First-principles data

r2SCAN predicts that the (100) surface of Hf6FeNi (I4/mmm) (6.7 Å film) has a density of states within about 0.2 eV of the Fermi level of 1.011 states/eV per atom.
HSE06 predicts that Ti4VPd3 (P4/mmm, No. 123) has a density of states within about 0.2 eV of the Fermi level of 0.829 states/eV per atom.
r²SCAN+rVV10 gives Pd5Ni(10-10) (R32, No. 155) (8.1 Å thin film) a density of states within about 0.2 eV of the Fermi level of 1.021 states/eV per atom, a spin polarisation near the Fermi level of -60.02 % and a largest spin moment on one atom of 1.309 μB.
HSE06 gives Pd3In(0001) (P63/mmc, No. 194) (20.4 Å thin film) a density of states within about 0.2 eV of the Fermi level of 0.302 states/eV per atom.
r2SCAN gives SrFeRhAs2(100) (I-4m2, No. 119) (6.0 Å thin film) a density of states within about 0.2 eV of the Fermi level of 0.392 states/eV per atom, a spin polarisation near the Fermi level of -2.91 % and a largest spin moment on one atom of 2.672 μB.
HSE06 predicts that Nb10Ge7(10-10) (P-31m, No. 162) (13.4 Å thin film) has a density of states within about 0.2 eV of the Fermi level of 0.477 states/eV per atom.
PBEsol predicts that ZrNi2Sn (P63/mmc, No. 194) has a density of states within about 0.2 eV of the Fermi level of 0.680 states/eV per atom, a shear modulus (Hill average) of 71.50 GPa, a Young's modulus (Hill average) of 187.0 GPa, an elastic constant C11 of 268.7 GPa, an elastic constant C12 of 134.4 GPa and an elastic constant C13 of 103.4 GPa.
PBEsol predicts that YbCu2Si2(100) (I4/mmm, No. 139) (7.8 Å thin film) has a density of states within about 0.2 eV of the Fermi level of 1.193 states/eV per atom.
PBEsol gives the (11-20) surface of V2IrC (P63/mmc) (5.6 Å film) a density of states within about 0.2 eV of the Fermi level of 0.972 states/eV per atom.
LDA gives Au5Ag4Al(110) (P4/mmm, No. 123) (6.2 Å thin film) a density of states within about 0.2 eV of the Fermi level of 0.315 states/eV per atom.
HSE06 gives Ba3Sr4 (I4/mmm, No. 139) a density of states within about 0.2 eV of the Fermi level of 1.195 states/eV per atom.
r²SCAN+rVV10 gives rhombohedral trinickel diselenide(10-10) (10.3 Å thin film) a density of states within about 0.2 eV of the Fermi level of 0.611 states/eV per atom.
HSE06 gives CaPdMnGe2(100) (I-4m2, No. 119) (4.1 Å thin film) a density of states within about 0.2 eV of the Fermi level of 0.345 states/eV per atom and a largest spin moment on one atom of 4.393 μB.
PBEsol gives ordered Hf0.5Zr0.5Ag(110) (P4mm, No. 99) (4.8 Å thin film) a density of states within about 0.2 eV of the Fermi level of 1.168 states/eV per atom.
vdW-DF-cx predicts that the (110) surface of rock-salt InAs (Fm-3m) (16.0 Å film) has a density of states within about 0.2 eV of the Fermi level of 0.605 states/eV per atom.
TASK gives a (101)-oriented film of CaCoSb2 (~8 Å thick, indexed on the ordered crystal's axes, outermost Sb replaced by P) a density of states within about 0.2 eV of the Fermi level of 0.466 states/eV per atom.
r²SCAN+rVV10 predicts that Pt2AgB (R3m, No. 160) has a density of states within about 0.2 eV of the Fermi level of 0.222 states/eV per atom and a mean Fermi velocity of 7.346 10⁵ m/s.
PBEsol predicts that NbRh8(001) (I4/mmm, No. 139) (3.8 Å thin film) has a density of states within about 0.2 eV of the Fermi level of 1.960 states/eV per atom.
r2SCAN gives Mn4AlC2As (P-6m2, No. 187) a density of states within about 0.2 eV of the Fermi level of 0.429 states/eV per atom, a spin polarisation near the Fermi level of -23.18 % and a largest spin moment on one atom of 2.384 μB.
PBEsol gives orthorhombic perovskite SrNbO3(001) (11.3 Å thin film) a density of states within about 0.2 eV of the Fermi level of 0.376 states/eV per atom.
PBEsol gives the (10-10) surface of Cu4Zn3Al2 (P-3m1) (7.2 Å film) (remark: doubtful: the cells may differ in a second way, such as a distortion that only some of them made, so their differences needn't come from the stated change) a density of states within about 0.2 eV of the Fermi level of 0.284 states/eV per atom.
PBEsol gives a (0001)-oriented film of TaAlSi (approximately 11 Å thick, with Ga on the outermost Al sites) (remark: doubtful: the average over energy may be far from the value at the Fermi level itself, and can even change the other way) a density of states within about 0.2 eV of the Fermi level of 0.492 states/eV per atom.
r²SCAN+rVV10 predicts that MgMn2Rh3(101) (P4/mmm, No. 123) (11.4 Å thin film) has a density of states within about 0.2 eV of the Fermi level of 0.836 states/eV per atom, a spin polarisation near the Fermi level of 49.33 % and a largest spin moment on one atom of 4.225 μB.
HSE06 gives HfAuAl(11-20) (P-6m2, No. 187) (4.4 Å thin film) a density of states within about 0.2 eV of the Fermi level of 0.609 states/eV per atom.